Task: estimate the PET-OMat-S (machine-learned potential) result for WMoCr (space group P3m1).
Answer: elastic constant C44 131.0 GPa, Poisson's ratio (Voigt–Reuss–Hill average) 0.301, longitudinal wave speed c_L in a polycrystal 5.722 km/s, transverse sound velocity v_t of the polycrystalline aggregate 3.052 km/s and elastic Debye temperature θ_D 415.7 K

Q: What does PET-OMat-S+D3(BJ) (machine-learned potential) give for Cs₅CuAs₂ (space group R3̄m)?
A: The elastic constant C44 is 7.83 GPa, the Poisson's ratio (Voigt–Reuss–Hill average) is 0.269, the longitudinal wave speed c_L in a polycrystal is 2.409 km/s, the transverse sound velocity v_t of the polycrystalline aggregate is 1.354 km/s and the elastic Debye temperature θ_D is 133.4 K.

Q: What does SevenNet-l3i5+D3(BJ) (machine-learned potential) give for Li₂HOCl (space group P4mm)?
A: The elastic constant C44 is 28.57 GPa and the Poisson's ratio (Voigt–Reuss–Hill average) is 0.258.

Q: What does PET-OMAD-S (machine-learned potential) give for Pd3C (space group P6322)?
A: The elastic constant C44 is 79.63 GPa, the Poisson's ratio (Voigt–Reuss–Hill average) is 0.354, the longitudinal wave speed c_L in a polycrystal is 5.223 km/s, the transverse sound velocity v_t of the polycrystalline aggregate is 2.484 km/s and the elastic Debye temperature θ_D is 356.4 K.

Task: estimate the PET-OMat-S (machine-learned potential) result for Mg3VRh4 (space group P4/mmm).
Answer: elastic constant C44 69.89 GPa, Poisson's ratio (Voigt–Reuss–Hill average) 0.304, longitudinal wave speed c_L in a polycrystal 5.183 km/s, transverse sound velocity v_t of the polycrystalline aggregate 2.748 km/s and elastic Debye temperature θ_D 372.0 K

Q: What does MACE-MPA-0 (machine-learned potential) give for Ti₃CN₂ (space group P4/nmm)?
A: The elastic constant C44 is 160.4 GPa, the Poisson's ratio (Voigt–Reuss–Hill average) is 0.215, the longitudinal wave speed c_L in a polycrystal is 9.928 km/s, the transverse sound velocity v_t of the polycrystalline aggregate is 5.983 km/s and the elastic Debye temperature θ_D is 920.5 K.

Task: estimate the PET-OMat-S (machine-learned potential) result for BaRh₂In (space group P6₃/mmc).
Answer: elastic constant C44 8.23 GPa, Poisson's ratio (Voigt–Reuss–Hill average) 0.339, longitudinal wave speed c_L in a polycrystal 3.488 km/s, transverse sound velocity v_t of the polycrystalline aggregate 1.723 km/s and elastic Debye temperature θ_D 192.5 K

Task: estimate the DFT-PBEsol result for Ba₂Ag₆In (space group P3̄m1).
Answer: elastic constant C44 23.65 GPa, maximum phonon frequency at Γ (simulation cell) 134.2 1/cm, Poisson's ratio (Voigt–Reuss–Hill average) 0.393, longitudinal wave speed c_L in a polycrystal 2.981 km/s, transverse sound velocity v_t of the polycrystalline aggregate 1.253 km/s and elastic Debye temperature θ_D 146.7 K